r2SCAN+rVV10 predicts that a (100) slab of La3Ge3Cl2 (C2/m, #12) (Cl-terminated, with Cl and La beneath) has an E_surf of 0.69 J/m².
r2SCAN+rVV10 with HSE06 band edges gives an As monovacancy in potassium silver arsenide (K3Ag3As2) (R-3m, #166) (in the growth regime where the defect forms most readily) an E_form at the VBM (q = +2) of 1.09 eV, an E_form at the VBM (q = +1) of 0.50 eV, an E_form at the VBM (q = 0) of 1.98 eV, an E_form at the VBM (q = -1) of 3.90 eV and an E_form at the VBM (q = -2) of 6.07 eV.